DFT results

Calculations on cadmium diffusion by exchange with a vacancy in hafnium monocarbide in Fm-3m, #225 (substitutional on the Hf site, paired with a Hf vacancy, chemical potentials limited by the elemental phases or spontaneous vacancy formation, competing compounds neglected) with optB86b-vdW on r2SCAN geometries (remark: the same calculation in r2SCAN missed its lab check; a lower resting form isn't counted; a lower path may be missing; diffusion in real samples may be far faster) yield a Q with thermal equilibrium vacancies (Hf-rich limit) of 10.12 eV and a Q with thermal equilibrium vacancies (C-rich limit) of 8.70 eV.

With optB86b-vdW on r2SCAN geometries, we obtain for silicon diffusion by exchange with a vacancy in niobium trialuminide in I4/mmm, #139 (substitutional on the Al site, paired with an Al vacancy, chemical potentials limited by the elemental phases or spontaneous vacancy formation, competing compounds neglected) (remark: the same calculation in r2SCAN missed its lab check; diffusion in real samples may be far faster) a Q with thermal equilibrium vacancies (Nb-rich limit) of 2.35 eV and a Q with thermal equilibrium vacancies (Al-rich limit) of 2.91 eV.